Calculated properties

## an Al vacancy near the interface of Al2O3 on Al0.25Ga0.75N(0001), 0.8 Å into the Al0.25Ga0.75N from interface 1, the Ga face, (0001), of Al0.25Ga0.75N against Al2O3, at a site bonded to 3 N + 1 O
hybrid DFT (HSE06) results
remark: one site in one model
M$_{tot}$ (spin) for charge state -2: 1 Bohr magnetons
min. O-N distance across vacancy (charge state -2): 3.28 Å
largest atomic Hirshfeld spin population, on N, charge state -2: 0.73 Bohr magnetons

## hydroxylated α-cristobalite SiO$_2$(101) (single silanols, 4.9 OH/nm²), band of the O-H stretch of hydrogen-bonded OH bonded to Si (one mode per cell) at the reacting site before the step O-MoOCl3* + H2O → O-MoOCl2(OH)* + HCl (earlier: MoOCl4 binds at O-H and loses Cl as HCl), 1.6 nm² cell
r²SCAN+rVV10 results
average length of the bonds undergoing the stretching vibration: 0.967 Å
Cartesian interatomic force constant along the bond: 46.2 eV/Å²
H···Cl hydrogen bond distance: 2.28 Å

## HfZrO4 in Pc, Ti on Hf's site next to interstitial H, polar orthorhombic phase, Hf and Zr in alternate (001) planes, charge -3, C1 symmetry, local vibrational mode: the 3rd highest of 3
RPBE at r²SCAN's lattice results
harmonic vibrational frequency: 1027 cm^-1

## corundum (Al$_2$O$_3$), H–Si defect pair (H$_{\mathrm{i}}$–Si$_{\mathrm{Al}}$), net spin 1 μB at charge +1 and 0 μB at charge 0, in a metastable form at charge +1
DD-r²SCAN results
remark: one charge is never the lowest (negative U); such values missed their lab check
emission bandwidth at 0 K for electron capture by a center of charge +1: 1.08 eV
0 K emission peak width (FWHM) for capture of a VBM hole by the 0 charge state: 0.91 eV

## wurtzite GaN with Gd on 33.3% of the cation sites, (0001) film at +1% biaxial strain, one quasi-random Ga32Gd16N48 cell, uniform polarization reversal through the layered hexagonal structure
r²SCAN+rVV10 results
remark: this method missed its lab check; real films switch at far lower fields
E$_c$,int from the path's maximum slope, forward direction: 28.0 MV/cm
ideal coercive field from the steepest point of the switching energy profile, backward: 28.5 MV/cm

## triclinic ordered GeSe$_{0.25}$S$_{0.75}$ in P$\bar{1}$, C on the Se site, an ordered alloy
hybrid DFT (HSE06) results
remark: this charge state isn't settled
shortest C–Ge separation, defect charge 0: 1.95 Å
Δr(C) from the lattice site, q = 0: 0.39 Å
shortest C–Ge separation, defect charge -2: 2.03 Å
Δr(C) from the lattice site, q = -2: 0.27 Å

## β-Ga$_2$O$_3$, Sn–C defect pair (Sn$_{\mathrm{Ga}}$–C$_{\mathrm{O}}$), charge -1, on the O site with 4 Ga at 1.87 to 2.07 Å and the Ga site with 6 O at 1.94 to 2.07 Å, atom: Ga with 1 C at 1.93 Å and 5 O at 1.93 to 2.43 Å, 1.9 Å from the defect
r²SCAN ΔSCF results
remark: such values missed their lab check, which had only other elements
Ga 2p BE shift referenced to the same crystallographic site in the pristine host: -1.05 eV
Ga 2p core-level shift with respect to the site-averaged pristine bulk value: -1.09 eV
initial-state component of the gallium 2p XPS chemical shift, referenced to the same crystallographic site in the defect-free host: -0.74 eV
screening contribution to the Ga 2p binding-energy shift with respect to the corresponding site in the pristine crystal: -0.31 eV

## pristine Ir(111), C atom (in C2CoNO3; bonded to O and Co) of reacted Co(CO)3(NO) (split into C2CoNO3 (on Ir) and CO (on Ir)), coverage 0.98 per nm²
r²SCAN ΔSCF on r²SCAN+rVV10 geometries results
remark: its lab check passed, but had no case like this; other products may be lower
BE(C 1s) relative to the Fermi edge with single-line experimental calibration: 285.59 eV

## one N$_2$ molecule on free-standing monolayer h-BN with a four-atom pore (one N and its three nearest neighbours) whose 6 edge atoms are each terminated by one H, at the transition state for passing through
r²SCAN+rVV10 results
pore expansion ⟨Δr$_∥$⟩ (mean in-plane displacement of the nearest atoms, positive away from the guest): 0.15 Å
maximum displacement magnitude u$_{max}$ among sheet atoms: 1.67 Å
ΔE$_{def}$ of the membrane: 0.58 eV
M$_{tot}$ (spin): 0.00 Bohr magnetons

## single V atom on freestanding 1T-SnS$_2$ monolayer with one S vacancy in the top S layer
HSE06+rVV10 on r²SCAN+rVV10 geometries results
remark: the same calculation in r2SCAN+rVV10 missed its lab check; a lower state that displaces an atom of the sheet isn't counted
depth of the deepest binding site below the free-atom energy (positive if bound): 5.45 eV
energy at the most stable site relative to an adatom on the pristine sheet: -1.41 eV

## (0001) face of beta-Si$_3$N$_4$ carrying 6.0 NH$_2$ and 6.0 NH groups per square nanometer, etch step (*N)2(*NH)Sn(NH2) + HF(g) + H2O(g) → (*N)2(*NH)SnF + H2O(g) + NH3(g) (HF replacing NH2, with H2O as the proton's relay; Sn in place of the reacting Si atom), 1.50 nm² cell
RPBE//r²SCAN+rVV10 results
remark: r2SCAN+rVV10 missed its lab check on barriers; a proton is already shared or passed in the adsorbed state
E$_a$ (from the adsorbed state): 0.38 eV

## TaB2 in P6/mmm, F migration by the interstitial mechanism, in the fastest direction, within the (001) plane
r²SCAN + harmonic transition-state theory results
remark: not checked against measurements; the real crystal is probably full of vacancies, unlike this ideal one; most of the impurity would be trapped at vacancies, so a measured diffusivity would be lower
common logarithm of the diffusion constant in m² s⁻¹ at 100 °C: -11.7
common logarithm of the diffusion constant in m² s⁻¹ at 400 °C: -9.6
common logarithm of the diffusion constant in m² s⁻¹ at 800 °C: -8.6
diffusion activation energy Q (from the slope of the Arrhenius plot at 400 °C): 0.35 eV
common logarithm of the diffusion frequency factor D₀ in m²/s at 400 °C: -6.9

## orthorhombic HfO$_2$ in Pca2$_1$, vacancy–Ti defect pair (V$_{\mathrm{O}}$–Ti$_{\mathrm{Hf}}$), charge -2, spin 1, on the O site with 4 Hf at a mean 2.18 Å, about C1 symmetry, nucleus: O with 3 Hf at 2.03 to 2.13 Å, 3.18 Å from the atom with the most spin
hybrid DFT (HSE06) results
remark: the electron may be partly the host's own
site-projected net spin of p character (PAW sphere): 0.007 electrons

## interstitial O in amorphous In-Zn oxide (In:Zn = 5:1), at a site where it rests at charge 0 as a peroxide ion, with O bonded to In at 2.19 Å, In at 2.20 Å, In at 2.64 Å, and O bonded to In at 2.13 Å, In at 2.29 Å
DFT (r2SCAN) results
remark: a learned potential made the glass; not checked against measurements, and a related check on crystals missed; a single hole may be bound too weakly; one site in one model; a lower form of another sort isn't counted
(2-/-) level's depth below the conduction band minimum: 0.61 eV
(2-/-) level relative to the valence band maximum: 0.34 eV

## cubic CoSi$_2$ in Fm$\bar{3}$m, Cd on the Si site, rich limits set by the pure elements or spontaneous vacancies, ignoring other compounds
PBEsol on r²SCAN geometries results
remark: not checked against measurements
solution energy of Cd under Co-rich conditions, relative to bulk Cd: 1.81 eV
solution energy of Cd under Si-rich conditions, relative to bulk Cd: 2.67 eV

## a-InZnO (In:Zn = 2:1), O atom (bonded to 1 In and 2 Zn; 3.43 Å from the defect) at interstitial H (charge -1; as a hydroxyl; nearest metals Zn at 2.5 Å, Zn at 2.7 Å, In at 2.7 Å, In at 3.0 Å and In at 3.0 Å)
LAK on r²SCAN geometries results
remark: such values missed their lab check; a learned potential made the glass; the structure isn't a minimum in HSE06; it may ionize in a larger cell; metals trap two of the electrons, and in HSE06 such forms are almost never as stable as charge +1; includes a lasting rearrangement of the glass
C_Q(¹⁷O): -1.68 MHz

## pristine Ti(0001), C atom (in C2H5O; bonded to 2 H, O and C) of reacted EtOH (split into C2H5O (on Ti) and H (on Ti)), coverage 0.84 per nm²
RPBE ΔSCF on r²SCAN+rVV10 geometries results
remark: its lab check passed, but had no case like this; other products may be lower
BE(C 1s) relative to the Fermi edge with single-line experimental calibration: 286.59 eV

## rock-salt MgO with 8 Be for Mg in 16 formula units, lowest arrangement found, stress-free
HSE06 on r²SCAN+rVV10 geometries results
remark: not checked against measurements; the rock-salt cell is probably only metastable; the rock-salt cell is far from its ideal form
energy ΔE relative to a phase-separated mixture of 0.5 MgO (B1) and 0.5 BeO (B4): 273.8 meV per formula unit

## reaction CHC* → CH* + C* on Ru/Si-terminated CsCl-type RuSi(110) precovered with 14.4 Si per nm², 0.97 nm² cell
RPBE//rev-vdW-DF2 results
remark: the surface itself rearranges; an adsorbed state may be short-lived
E$_a$ of the reverse step, with the products adsorbed apart as the reference: 2.74 eV

## CH$_2$CCH$_2$ adspecies on the Al termination of NiAl(100)
detailed balance with unit sticking on r²SCAN+rVV10//rev-vdW-DF2 results
remark: the same calculation in rev-vdW-DF2 missed its lab check on binding energies
log10 of the desorption rate constant in s⁻¹ at 200 °C: -14.4
log10 of the desorption rate constant in s⁻¹ at 300 °C: -8.9
log10 of the desorption rate constant in s⁻¹ at 400 °C: -5.0

## zinc-blende-phase Zn$_{0.67}$Mg$_{0.33}$O alloyed with S on 2.08% of the anion sublattice, stress-free, one quasi-random Zn32Mg16O47S cell
r²SCAN+rVV10 results
remark: not checked against measurements
unit-cell dimension a: 4.558 Å

## dissociation of SiBr$_2$* into SiBr* and Br* on the Si-terminated NbSi$_2$(10$\bar{1}$2) surface precovered with 15.6 Si atoms/nm², 1.53 nm² cell
rev-vdW-DF2 results
remark: this method missed its lab check on clean surfaces' barriers; the surface itself rearranges; an adsorbed state may be short-lived; the layer has a lower arrangement that the search missed; the layer is metastable
forward activation barrier from the adsorbed reactant: 0.36 eV

## product complex of the gas-phase abstraction Co(tmeda)Cl2 + NH2 → Co(CH3N(CH3)CH2CHN(CH3)CH3)Cl2 + NH3, triplet; tmeda: tetramethylethylenediamine
ωB97M-V//ωB97X-D3(BJ) results
remark: not checked against measurements; spin-contaminated
ΔH_298 with respect to the isolated reactants: -119.1 kJ mol⁻¹

## second intermediate in In–P bond cleavage of In(OH)$_2$(H$_2$O)-PH$_2$ (InP cluster model) by HF in water, 4 further explicit waters, etchant at 1 mol/L, a path on which the metal first binds the new group; at this point: with the bond whole and a new group other than water on the metal
B3LYP-D4/C-PCM results
In–P distance to the leaving group: 2.771 Å
In–F distance to the incoming group: 2.122 Å
bond angle between the newly attached and departing groups: 178 degrees

## Si(100)-(2×1):H with one H bonded to each Si of every dimer, band of the bend of CH bonded to two C (the lower in wavenumber of 2 such; 2 modes per cell) at the reacting site after the step Si-H* + Ir(acac)3 → Si-Ir(acac)2* + Hacac, 1.2 nm² cell
rev-vdW-DF2 results
remark: not checked against measurements; the product may have lower forms
integrated IR absorption intensity per cell, polarised along the surface normal: 17 km/mol

## 4H-SiC, Cr interstitial migration, path: the lowest for long-range travel within one plane, charge +1
DFT (r2SCAN) results
remark: a change of spin could lower the barrier; the supercell may bias an open shell's anisotropy; not checked against measurements
slope of migration energy vs. tensile biaxial strain in the (001) plane: 5 meV/%
(∂E$_m$/∂ε)_min over orientations, uniaxial stress along [100], tension positive: -40 meV/%
maximum strain derivative of the migration barrier over orientations, uniaxial stress along [100] (tensile strain positive): 34 meV/%

## Na$_2$Si$_2$O$_5$ (amorphous), reaction Na-O + NH3 → Na-NH2 + H-O of one molecule with one Na-O bond, at one 2.27 Å bond picked for a low transition state, with the attacked Na bonded to 4 O, and the leaving O to 1 Si and 3 Na at angles of 88°, 120° and 139° to the bond
r²SCAN+rVV10 results
remark: a learned potential made the glass; other bonds change too; includes a lasting rearrangement of the glass
zero-point correction ΔE$_{ZPE}$ for the intact molecule adjacent to the bond before reaction (vs. isolated molecule and pristine glass): 0.12 eV
ZPE correction to the reaction energy (from the gas-phase molecule and pristine glass): 0.06 eV

## rhombohedral perovskite LaAlO$_3$, Au interstitial, in the growth that favours it most, with chemical potentials relative to the elements of 0 eV for Au
r²SCAN with HSE06 band edges results
remark: a lower state may be missing; the guest may have taken a host atom's site; not converged with the cell's size; not checked against measurements
formation energy in the -1 charge state with the Fermi level at the valence band maximum: 14.39 eV

## reaction AlH3(N(CH3)3)* → AlH3* + N(CH3)3* on Al-terminated θ-CuAl2(001) precovered with 3.3 (Cp) per nm², 1.83 nm² cell
optB88-vdW//rev-vdW-DF2 results
remark: the same calculation in rev-vdW-DF2 missed its lab check on clean surfaces' barriers; the barrier may be far too high, as the path may not begin at the reactant's lowest pose; the saddle has no imaginary mode on a rigid slab; the surface itself rearranges; the layer rearranges into a higher form than its reference, and a lower one may exist; the search may have missed a lower arrangement of the layer; the clean surface's cell may differ in width
E$_{TS}$(covered) − E$_{TS}$(clean), both relative to the gas phase: 0.75 eV

## monoclinic ZrO$_2$ in P2$_1$/c, Mn on the Zr site, net spin 4 μB at charge +1 and 3 μB at charge 0
HISS results
remark: the spin is unsure; the host also self-traps holes; such barriers missed their lab check, and real ones can be far lower
classical activation energy for hole capture at charge 0, from the CC diagram: 0.00 eV
Marcus hole-capture barrier, q = 0: 0.00 eV

## rutile TiO$_2$ with 2 Y_Ti and 1 V_O per 8-f.u. cell, lowest arrangement found, (101) film clamped to the lattice of RuO2, space group P1
DFT (PBEsol) results
remark: not checked against measurements; the rutile cell is partly reconstructed; the film keeps a shear from its dopants' order
in-plane epitaxial strain applied through basal lattice constant a (positive for tension): -5.93 %
in-plane film strain due to the mismatch in c (positive if tensile): -0.85 %

## near-interface Si_C centre for SiO$_2$ on the polar faces of 4H-SiC, interface model 3, 3.8 Å into the 4H-SiC from interface 1, the Si face, (0001), of 4H-SiC against SiO2, at a site bonded to 4 Si
hybrid DFT (HSE06) results
remark: one site in one model; this method missed its lab check
a$_{iso}$ (29Si, atom with the most spin, q = +1): -8.0 MHz